Computed values

According to PBEsol, cubic perovskite CdCsF3 has a lowest q = 0 optical phonon frequency ν_opt (minus sign if imaginary) of 78.69 cm-1.
At the PBE level, monoclinic PdPtTe2Se2 (No. 6) (at 0.5 GPa) shows a cell parameter a of 5.050 Å, a b-axis lattice constant of 3.951 Å, a c-axis lattice parameter of 6.852 Å, a density of 8.680 g/cm³, an avg. NN distance rNN of 2.614 Å and a shortest bond length from Se to its first coordination sphere of 2.577 Å.
According to GFN1-xTB (tight binding), hexagonal SiGe (No. 187) (+2.4% biaxial strain in the (10-10) plane, other dimensions held) has a lowest q = 0 optical phonon frequency ν_opt (minus sign if imaginary) of 49.95 cm-1.
According to MACE-MPA-0 (machine-learned potential), orthorhombic TaAgCs2S4 (No. 70) (+3% uniaxial strain along [001]) has an energy relative to the unstrained structure of 1.724 meV atom⁻¹ and a σ_uniaxial (tensile > 0) of 0.530 GPa.
At the r2SCAN+D3(BJ)-ATM level, trigonal B3AsSb2 (No. 156) shows a volume per atom of 16.4 Å3/atom.
At the PBE level, hexagonal Al9ZnMnTa (No. 187) shows a density of 4.582 g/cm³, an avg. NN distance rNN of 2.657 Å, a cell parameter a of 8.890 Å, a c-axis lattice parameter of 2.881 Å and an average of the 11 shortest interatomic distances from the Ta site of 2.797 Å.
According to MACE-MPA-0 (machine-learned potential), orthorhombic SnGe3O8 (No. 65) has a volume per atom of 10.4 Å3/atom.
At the r2SCAN level, cubic Hf2SiN4 (No. 227) shows a volume per atom of 11.5 Å3/atom.
At the BLYP level, orthorhombic RuGe2 (No. 64) (+1% biaxial strain in the (001) plane) shows a near-Fermi-level density of states (DOS, window half-width ≈ 0.4 eV) of 0.695 states/eV per atom, an energy relative to the unstrained structure of 1.471 meV atom⁻¹ and an average of the two in-plane principal stresses (tension taken as positive) of 1.175 GPa.
At the PBEsol level, rhombohedral SrBaO2 (No. 166) (-1.2% biaxial strain in the (11-20) plane) shows a volume per atom of 18.6 Å3/atom.
At the r2SCAN level, cubic GeTe (Fm-3m) (remark: doubtful: the gap is so narrow that the bands may be crossed or inverted) shows a calculated direct band gap of 0.139 eV.
According to r2SCAN, tetragonal VTaK2O6 (No. 123) has a ΔEf of -2.59 eV atom⁻¹.